Calculated properties

Ba-Pt compound BaPt5 (space group P6/mmm), (30-31) surface
functional: DFT-r2SCAN
surface formation energy: 1.47 J m-2